[r²SCAN+rVV10] (0001)-oriented Mg2ZrN2 surface [P-3m1, No. 164]: work function φ = 4.52 eV
[r2SCAN meta-GGA] (112)-oriented HfTaSi surface [Pnma, No. 62]: work function φ = 4.10 eV
[r2SCAN meta-GGA] (121)-oriented Sr3GaO surface [Imma, No. 74]: work function φ = 2.31 eV
[DFT-LDA] (123)-oriented Ni5Be4Si2 surface [Immm, No. 71], no spin: work function φ = 5.25 eV